With rSCAN, we obtain for vanadium mononitride in No. 194 a formation energy from the elements of -1.26 eV/atom. In the lab, VN (face centred cubic, Fm-3m) shows a formation enthalpy of -218 kJ/mol.

Calculations on V2LaKO6 in No. 123 with MACE-MPA-0 (machine-learned potential) yield a B0 of 172 GPa.

Calculations on a two-dimensional structure of NbSSe (biaxial in-plane strain ε = +1.5%) with PET-OMAD-S (machine-learned potential) yield a lowest optical phonon frequency at Γ (imaginary shown as negative) of 158.8 1/cm.

With MACE-MPA-0 (machine-learned potential), we obtain for Rh2YSi2 in No. 139 a volume of 16.6 Å³ per atom.

With PBE+D3(BJ), we obtain for cubic tin monophosphide (+4.5% strain applied along the [001] axis) (remark: without LO-TO splitting) a maximum zone-center phonon frequency (no LO-TO splitting) of 163 1/cm.

Calculations on NbHf3N4 in No. 221 with LDA (remark: doubtful: it includes the strain energy of another functional's geometry) yield a formation energy from the elements of -2.20 eV/atom.

With GW (G0W0 from PBEsol), we obtain for Ge2As2Te5 in P-3m1 a calculated minimum direct band gap of 0.433 eV.

Calculations on HfSiC2 in No. 160 with GGA-PBEsol (remark: doubtful: it includes the strain energy of another functional's geometry) yield a formation energy from the elements of -0.01 eV/atom.

Calculations on AgRu3 in Pm-3m (on the lattice of Ru3Rh) with PBE+D3(BJ) (remark: without LO-TO splitting) yield a maximum zone-center phonon frequency (no LO-TO splitting) of 256 1/cm.

Calculations on double perovskite AlLiNa2H6 (+2% strain applied along the [110] axis) with PET-OMAD-S (machine-learned potential) yield a volume of 9.8 Å³ per atom.

With GW (G0W0 from PBEsol), we obtain for Mg2LaSbO6 in R-3 a calculated minimum direct band gap of 5.690 eV.

With GGA-PBE, we obtain for Ni5Co3Si3Ge in No. 6 a near-Fermi-level density of states (DOS, window half-width ≈ 0.4 eV) of 0.628 states/eV per atom.

Calculations on TlAlPAs in P3m1 with GGA-PBEsol (remark: doubtful) yield a shear modulus (VRH average) of 27.70 GPa, a Hill-averaged Young's modulus of 72.52 GPa, a stiffness matrix element C11 of 100.6 GPa, a stiffness matrix element C12 of 50.17 GPa, a stiffness matrix element C13 of 34.96 GPa and a stiffness matrix element C33 of 129.7 GPa.

With LDA, we obtain for a two-dimensional structure of HfSeTe (remark: doubtful: the gap is so narrow that the bands may be inverted) a hole effective mass (harmonic mean over directions) of 0.531 mₑ.

With GGA-PBEsol, we obtain for zinc metastannate in No. 155 (input symmetry: R32, No. 155) (remark: doubtful) an εs of 14.9.

Calculations on TiHfSr2O6 in No. 83 with GGA-PBE yield an average electron effective mass of 0.71 mₑ.

With GGA-PBEsol, we obtain for KNa4AuSb2 in R-3m a mass density of 4.129 g/cm3, a mean nearest-neighbour distance of 3.016 Å, a cell length a of 5.324 Å, a length of lattice vector c of 28.09 Å and an average nearest-neighbor distance at the 2-coordinate Au site of 2.622 Å.

Calculations on AuIr2Mn in No. 25 with GGA-PBE (remark: not the ground state) yield a formation energy from the elements of 0.07 eV/atom.

Calculations on gamma-cobalt(II) orthosilicate (ε_biax = -3% in the (001) plane) with GGA-PBE (remark: doubtful: the average over energy may be far from the value at the Fermi level itself, and can even change the other way) yield a near-Fermi-level density of states (DOS, window half-width ≈ 0.4 eV) of 0.557 states/eV per atom.

Calculations on Co2RhNiP2 in P-62m with r²SCAN yield a maximum spin magnetic moment on a single atom of 0.929 μB.

With GLLB-SC, we obtain for Ge2STe in No. 8 (ε_biax = -1% in the (001) plane) a calculated band gap of 0.79 eV.

Calculations on Mo3NaSe3 in No. 176 (ε_biax = -1.5% in the (11-20) plane) with GGA-PBE yield a volume of 21.4 Å³ per atom.

Calculations on Sn2ZnHgO6 in No. 146 with GGA-PBE yield a volume of 12.9 Å³ per atom.

Calculations on Zr4HfC2P3 in No. 166 with SevenNet-0 (machine-learned potential) yield a volume of 16.2 Å³ per atom.